Calculated properties

r²SCAN+U+rVV10 predicts that the magnesium scandium oxide MgSc₂O₄ in Fd-3m, cubic (no spin) has a mass density of 3.56 g/cm^3.

r²SCAN gives the (211) face of LaMg₄Pd₂ intermetallic in P4₂/mnm, tetragonal (slab: large) a DFT-r2SCAN CO adsorption energy of -1.276 eV.

r²SCAN predicts that the neutral N vacancy in yttrium zirconium nitride Y₃Zr₂N₄ in C2/m, monoclinic (N-rich) has an E_form of 4.41 eV.

HSE06 predicts that GaOF in Cmmm has a calculated energy band gap of 4.59 eV.

HSE06, as a correction to r²SCAN gives the (110) face of CuInSeS in Cc, monoclinic an ionisation energy (IE) of the most stable crystal face calculated with HSE06 of 5.77 eV and a depth of the HSE06 conduction band minimum below the vacuum level of 4.70 eV.

r²SCAN gives the scandium copper germanide ScCuGe in P6₃mc, hexagonal a rigidity modulus of 76 GPa and a modulus of elasticity of 186 GPa.

r²SCAN+U gives β-iron(III) molybdate a highest magnetic moment on any atom of 4.03 Bohr magnetons, a net magnetization of 0.00 T and a lowest energy among non-FM spin configurations, referenced to FM of -7 meV per magnetic atom. In the lab, Fe2Mo3O12 (monoclinic, P21/c) shows an ordered moment of 4.34 μB (for Fe, 2 K, average over the Fe sites, powder neutron diffraction).

r²SCAN+D4 gives Bi₂SbSe₃ in P-3m1, trigonal a mass density of 7.20 g/cm^3, a formation energy with respect to competing phases of 5 meV per atom and a N(EF) of 0.04 per eV per atom.

r²SCAN predicts that Y₄AsS₃ in I4/mmm, tetragonal has a rigidity modulus of 55 GPa and a modulus of elasticity of 137 GPa.

r²SCAN gives the (015) face of MoPt2-type VPt₂ in Immm, orthorhombic a surface energy σ of 2.20 J/m².

the study of a defect (r²SCAN+rVV10, against HSE06's band edges) predicts that interstitial Li in Ag2In2Se3S in C2 has a defect formation energy E_f (EF at midgap, most favorable chemical potentials) of 0.66 eV and an interstitial formation energy at mid-gap (elemental reference) of -1.59 eV.

r²SCAN predicts that NdNi₄Cu intermetallic in Cmmm, orthorhombic (remark: 4f moments left out; the magnetic order is undecided) has a highest magnetic moment on any atom of 0.28 Bohr magnetons, a net magnetization of 0.11 T, an absolute spin polarisation at the Fermi level of 39 % and a lowest energy among non-FM spin configurations, referenced to FM of 1 meV per magnetic atom.

r²SCAN+rVV10 predicts that CuGaTeS in Cc, monoclinic has a rigidity modulus of 33 GPa and a modulus of elasticity of 86 GPa.

r²SCAN predicts that the zirconium fluoride Zr₂F in P-3m1, trigonal has a magnetic moment per atom of 0.00 μB per atom.

r²SCAN gives the (20-1) face of Sc₅GeS₅ in C2/m, monoclinic a surface energy σ of 0.68 J/m².

r²SCAN predicts that IrWO6 in P21/c has a highest magnetic moment on any atom of 0.62 Bohr magnetons, a net magnetization of 0.00 T, an absolute spin polarisation at the Fermi level of 0.00 % and a lowest energy among non-FM spin configurations, referenced to FM of -84 meV per magnetic atom.

r²SCAN predicts that La₂MgCo₂ intermetallic in P4/mbm, tetragonal has a mean atomic volume of 24.0 Å³ per atom.

r²SCAN gives the chromium uranium oxide Cr₂UO₆ in P-31m, trigonal a bulk modulus of 221 GPa.

HSE06 gives CsYZnTe3 in Cmcm a calculated energy band gap of 2.18 eV.

r²SCAN+rVV10 predicts that Gd₂Os intermetallic in P-3m1, trigonal has a mean atomic volume of 28.1 Å³ per atom.

r²SCAN gives Y₃Ni₂In₃ intermetallic in P-62m, hexagonal a mean atomic volume of 22.0 Å³ per atom.

r²SCAN gives the (010) surface of Mn5Fe in Cmmm a r²SCAN adsorption energy of O of -1.611 eV.

RPBE gives the (0001) face of hcp scandium in P6₃/mmc, hexagonal (slab: large) a DFT-RPBE adsorption energy E_ads of H of -0.97 eV.

r²SCAN gives the scandium magnesium oxide Sc₉Mg₃O₂ in P-3m1, trigonal a formation enthalpy of -0.92 eV/atom.

r²SCAN+rVV10 gives the niobium arsenide Nb₃As in P4₂/n, tetragonal a mass density of 8.52 g/cm^3, a formation energy with respect to competing phases of -30 meV per atom, a cohesive energy per atom of 6.37 eV/atom and a N(EF) of 0.60 per eV per atom.

r²SCAN predicts that the yttrium niobium germanide YNbGe in P4/nmm, tetragonal has a bulk modulus of 107 GPa.

r²SCAN gives MnPd5 in P-62m a bulk modulus of 168 GPa.

HSE06 predicts that the lanthanum aluminum vanadium oxide La₂₄Al₇VO₄₈ in Cm, monoclinic (remark: the magnetic order is undecided) has a highest magnetic moment on any atom of 1.43 Bohr magnetons and a net magnetization of 0.02 T.

r²SCAN predicts that Hf₁₃Ti₂₆C₂₆O in R-3, rhombohedral (no spin) has a calculated energy band gap of 0.00 eV.

r²SCAN+D4 gives ZnTe (zinc telluride) in P4/nmm, tetragonal an E_exf of 13.9 meV/Å^2 and an E_exf (no vdW term) of 3.86 meV/Å^2.

the study of doping limits (r²SCAN+rVV10, against HSE06's band edges) predicts that BaAgTeF in P4/nmm, tetragonal has an n-type Fermi-level pinning position below the conduction band edge of 1.409 eV.

r²SCAN gives the (10-10) surface of Y8Si11 in P-6m2 a surface energy σ of 0.60 J/m².